rev-vdW-DF2 gives the band of the antisymmetric Hf-O stretch of OH bonded to Hf (the lower in wavenumber of 2 such; one mode per cell) at the reacting site before the step O-H* + O-Hf(OH)3* → (O)2Hf(OH)2* + H2O (earlier: HfCl4 binds at O-H and loses Cl as HCl, then H2O replaces the grafted group's Cl with OH, releasing HCl (three times)) on hydroxylated (0001) surface of α-Al2O3 at a bridging OH coverage of 15.3 nm⁻² (1.4 nm² supercell) a mean length of the bonds involved in the stretch of 2.034 Å.

DFT (PBEsol) predicts that the band of the Si-O stretch of O bonded to Hf and Si (mixed with the Si-O stretch of OH bonded to Si; the lower in wavenumber of 2 such; 4 modes per cell) at the reacting site after the step O-H* + (O)2Hf(C5H5)(NMe2)* → (O)3Hf(C5H5)* + HNMe2 (earlier: HfCp(NMe2)3 binds at O-H and loses NMe2 as HNMe2, then the grafted group loses NMe2 as HNMe2 to another O-H) on amorphous SiO2 surface model (OH coverage = 4.1 nm⁻²) (1.5 nm² supercell) (remark: one small patch, and a learned potential made the glass; the product may have lower forms) has a mean length of the bonds involved in the stretch of 1.626 Å.

DFT (PBEsol) gives the band of the Hf-Cl stretch of Cl bonded to Hf (one mode per cell) at the reacting site after the step HfCl4 → HfCl3* + Cl* on bare (010) facet of β-phase Ga2O3 (1.4 nm² supercell) (remark: other bonds also changed, which the equation doesn't show; the product may have lower forms) a mean length of the bonds involved in the stretch of 2.306 Å.

r²SCAN+rVV10 gives the band of the O-H stretch of OH bonded to three La (the lower in wavenumber of 2 such; one mode per cell) at the reacting site before the step O-H* + O-HfCl3* → (O)2HfCl2* + HCl (earlier: HfCl4 binds at O-H and loses Cl as HCl) on hydroxylated h-La2O3(0001) slab carrying 10.0 OH groups per nm² (1.2 nm² supercell) (remark: one of several forms of this termination) a mean length of the bonds involved in the stretch of 0.964 Å and an interatomic force constant along the bond axis, from the Cartesian Hessian of 49.1 eV/Å².

r²SCAN+rVV10 gives the band of the antisymmetric Mo-O stretch of O bonded to Mo and W (mixed with the W-O stretch of O bonded to Mo and W; one mode per cell) at the reacting site after the step MoO2Cl2 → MoO2Cl* + Cl* on clean monoclinic WO3(001) surface (1.1 nm² supercell) (remark: the product may have lower forms) a mean length of the bonds involved in the stretch of 1.814 Å and an interatomic force constant along the bond axis, from the Cartesian Hessian of 26.3 eV/Å².

r²SCAN+rVV10 predicts that the band of the antisymmetric Si-H stretch of SiH3 bonded to Si (mixed with the antisymmetric Si-H stretch of SiH3 bonded to C; one mode per cell) at the reacting site after the step Si2H6(g) → SiH3* + SiH3* (at the two atoms of one dimer (bare Si and bare C)) on otherwise H-covered Si(001)-2×1 (2.4 nm² cell) (remark: the product may have lower forms) has a mean length of the bonds involved in the stretch of 1.485 Å, an interatomic force constant along the bond axis, from the Cartesian Hessian of 16.6 eV/Å² and an assigned motion's contribution to the vibrational band of 51 %.

DFT (PBEsol) gives the band of the antisymmetric N-H stretch of weakly hydrogen-bonded NH2 bonded to Si (5 modes per cell) at the reacting site after the step N-H* + MoF6 → N-MoF5* + HF on β-Si3N4(0001) with 6.0 NH2 and 6.0 NH per nm² (1.5 nm² cell) (remark: other bonds also changed, which the equation doesn't show; the product may have lower forms) a mean length of the bonds involved in the stretch of 1.021 Å.

r²SCAN+rVV10 gives the band of the antisymmetric Mo-O stretch of O bonded to Ga and Mo (one mode per cell) at the reacting site after the step MoO2Cl2 → MoO2Cl* + Cl* on bare GaAs(110) surface with no adsorbates (1.4 nm² supercell) (remark: the product may have lower forms) a mean length of the bonds involved in the stretch of 1.729 Å and an interatomic force constant along the bond axis, from the Cartesian Hessian of 37.0 eV/Å².

DFT (PBEsol) gives the band of the Si-O stretch of O bonded to Si and two Zr (mixed with the skeletal bend at Si bonded to three C and O; one mode per cell) at the reacting site after the step SiMe3(NMe2) → SiMe3* + NMe2* on clean monoclinic ZrO2(-111) surface (1.3 nm² supercell) (remark: the product may have lower forms) a mean length of the bonds involved in the stretch of 1.672 Å.

DFT (PBEsol) gives the band of the antisymmetric N-C stretch of CH3 bonded to N (one mode per cell) at the reacting site after the step SiMe3(NMe2) → SiMe3* + NMe2* on bare GaN(10-10) surface with no adsorbates (1.0 nm² supercell) (remark: the product may have lower forms) a mean length of the bonds involved in the stretch of 1.442 Å.

rev-vdW-DF2 gives the band of the antisymmetric Hf-O stretch of OH bonded to two Hf (mixed with the symmetric Hf-O stretch of OH bonded to two Hf; 2 modes per cell) at the reacting site before the step O-H* + HfCl4 → O-HfCl3* + HCl on hydroxylated m-HfO2(001) (7.6 μ-OH per nm²) (1.1 nm² supercell) a mean length of the bonds involved in the stretch of 2.154 Å.

DFT (PBEsol) gives the band of the C-C stretch of CH3 bonded to C (mixed with the N-C stretch of CH3 bonded to N; N-C stretch of CH2 bonded to C and N; the 2nd highest in wavenumber of 3 such; one mode per cell) at the reacting site after the step O-H* + Hf(NEtMe)4 → O-Hf(NEtMe)3* + HNEtMe on Ge(100)-(2×1) surface made up of H–Ge–Ge–OH dimers with all OH groups on one side of the row (1.3 nm² supercell) (remark: the product may have lower forms) a mean length of the bonds involved in the stretch of 1.523 Å.

r²SCAN+rVV10 gives the band of the antisymmetric C-H stretch of CH3 bonded to N (mixed with the C-H stretch of CH3 bonded to Si and W; 2 modes per cell) at the reacting site after the step SiMe3(NMe2) → SiMe3* + NMe2* on clean W(110) (1.1 nm² supercell) (remark: the product may have lower forms) a mean length of the bonds involved in the stretch of 1.099 Å, an interatomic force constant along the bond axis, from the Cartesian Hessian of 28.3 eV/Å² and an assigned motion's contribution to the vibrational band of 76 %.

DFT (PBEsol) predicts that the band of the C-C stretch of CH bonded to two C, Pt and Ru (mixed with the bend of CH bonded to two C, Pt and Ru; C-C stretch of C bonded to three C and Pt; the higher in wavenumber of 2 such; one mode per cell) at the reacting site after the step Pt(MeCp)Me3 → C9H15Pt* + H* (Pt(MeCp)Me3 dissociates at a C-H bond of the ring's methyl) on clean Ru(0001) (1.0 nm² supercell) (remark: the product may have lower forms) has a mean length of the bonds involved in the stretch of 1.479 Å.

r²SCAN+rVV10 predicts that the band of the C-H stretch of CH3 bonded to Al and Mo (the higher in wavenumber of 2 such; one mode per cell) at the reacting site after the step AlMe3 → AlMe2* + Me* on bare Mo(110) (1.1 nm² cell) (remark: the product may have lower forms) has a mean length of the bonds involved in the stretch of 1.096 Å and an interatomic force constant along the bond axis, from the Cartesian Hessian of 29.8 eV/Å².

r²SCAN+rVV10 gives the band of the Al-N stretch of NH2 bonded to Al (mixed with the motion of the slab's own bonds; the lower in wavenumber of 2 such; 5 modes per cell) at the reacting site before the step N-H* + HfCl4 → N-HfCl3* + HCl on AlN(10-10) slab with a single H adsorbed on every top-layer N and a single NH2 on every top-layer Al (0.9 nm² supercell) a mean length of the bonds involved in the stretch of 1.829 Å and an interatomic force constant along the bond axis, from the Cartesian Hessian of 15.4 eV/Å².

DFT (PBEsol) predicts that the band of the antisymmetric C-H stretch of CH3 bonded to N (4 modes per cell) at the reacting site before the step SiMe3* → SiMe2* + Me* (earlier: SiMe3(NMe2) dissociates at its bond to NMe2) on bare Al(111) (1.1 nm² cell) has a mean length of the bonds involved in the stretch of 1.108 Å.

DFT (PBEsol) predicts that the band of the Mo-Cl stretch of Cl bonded to Mo (mixed with the skeletal bend at Mo bonded to Cl, two O and S; one mode per cell) at the reacting site after the step S-H* + MoO2Cl2 → S-MoO2Cl* + HCl on (110) face of zinc-blende ZnS covered with one H2S per outermost zinc atom, with one in three molecules dissociated into SH and H (1.2 nm² supercell) (remark: the product may have lower forms) has a mean length of the bonds involved in the stretch of 2.253 Å.